DFT results

compound; space group; case; method; remark; result
Hf2NbTe2; I4/mmm, No. 139; -; r2SCAN+D3(BJ); -; density of states within about 0.2 eV of the Fermi level 0.443 states/eV per atom
BaAgBi(11-20) surface; P6_3/mmc, No. 194; 4.9 Å slab; HSEsol; -; computed smallest direct gap 1.258 eV
CV2; -; thin (110)-oriented layer, ~7 Å thick, outermost V replaced by Mo; DFT (PBEsol); -; "mean distance to the nearest neighbour 1.964 Å; height between the outermost atoms 5.969 Å; distance from a replaced site to the nearest atom of the rest of the film 1.948 Å"
NbPtGe(11-20) surface; P-6m2, No. 187; 8.6 Å slab; MS-PBEl; -; density of states within about 0.2 eV of the Fermi level 0.528 states/eV per atom
CN; -; thin (010)-oriented layer, ~11 Å thick, outermost C replaced by Ge; DFT (r2SCAN); -; work function 4.93 eV
In2Ga2Al3N7; Cm; -; DFT (PBEsol); -; "hole mass (harmonic mean over directions) 0.842 m_e; energy of mixing from In4Al3N7 and Ga4Al3N7 in the Imm2 structure 10.11 meV/atom"
FrCrSe2; R-3m; (11-20) surface, 7.7 Å film; HISS; -; computed band gap 1.40 eV
Y2ScRh3; P4/mmm, No. 123; scandium-site magnesium (MgSc), substitution level 1/4; DFT (r2SCAN); -; substitution energy 0.92 eV
Ni5GeAs2; -; thin (001)-oriented layer, ~11 Å thick, indexed on the ordered crystal's axes, outermost As replaced by Bi; DFT (PBEsol); -; density of states within about 0.2 eV of the Fermi level 0.591 states/eV per atom
ordered Sn0.5Si1.5GeC; Fmm2, No. 42; neutral missing carbon atom (VC), supercell of 32 atoms; DFT (PBEsol); -; density of states within about 0.4 eV of the Fermi level 0.264 states/eV per atom
Y6Al2N; Fm-3m, No. 225; -; PET-MAD-S 1.6 (machine-learned potential); without LO-TO splitting; highest zone-center phonon 441 cm⁻¹
L12 FePd3(311) surface; Pm-3m, No. 221; 5.8 Å slab; DFT (PBEsol); -; "density of states within about 0.2 eV of the Fermi level 0.956 states/eV per atom; largest spin moment on one atom 3.369 μB"
Ga5Al2N5P2; P1, No. 1; neutral gallium-on-aluminum antisite defect (GaAl) (3-fold site), supercell of 28 atoms; DFT (r2SCAN); -; "mean outward shift of the defect site's first shell of neighbours 0.052 Å; largest shift of a host atom 0.056 Å"
Cu3Au-type Pt3Sn; -; tin-site scandium (ScSn), substitution level 1/8; WC; -; density of states within about 0.4 eV of the Fermi level 0.381 states/eV per atom
Zr4CSb2As; P-3m1; (11-20) surface, 7.2 Å film; DFT (PBEsol); -; surface energy 1.56 J/m²
Sc6NiZn5; Cmmm, No. 65; -; DFT (PBEsol); -; elastic Debye temperature 377.6 K